Computed values

Within DFT-r2SCAN, substitutional Cu on the Ru sublattice at the Σ9 (221)/[1-10] STGB in CsCl-type RuAl (replacing Ru at the most open boundary site, coverage of one solute atom per 0.80 nm²) (remark: not checked against measurements) is found to have a bulk-to-segregation-site energy difference for the solute, substitutional in bulk RuAl as reference (negative = exothermic segregation) of 0.44 eV.